A thin film exposing the (001) face of Y2GeSb (about 8 Å thick (on the ordered crystal's own axes), with Lu for the outermost Y) was studied in DFT-PBEsol, where its workfunction equals 3.7 eV.
Within optB88-vdW, a thin film exposing the (001) face of ScZrBi (about 8 Å thick (on the ordered crystal's own axes)) is found to have a workfunction of 3.3 eV.